Computed values

PBEsol ΔSCF on r2SCAN+rVV10 geometries gives a surface Hf atom (bonded to 5 O and F, and to N of the adsorbate; 3.3 Å below the adsorbate-free surface's top heavy atom) beside intact adsorbed Hf(NMe2)4 on amorphous HfO2 with 6.7 F per nm² (coverage 0.84 per nm²) (remark: its lab check passed, but had no case like this; one small patch, and a learned potential made the glass; the surface is metastable, as it has a lower form; its calibration, in a metal, may not carry over; less sure for a transition metal in a compound) a binding energy Eb of the hafnium 4f7/2 level with respect to the vacuum level of the surface without adsorbates (calibrated to one measured line) of 21.91 eV.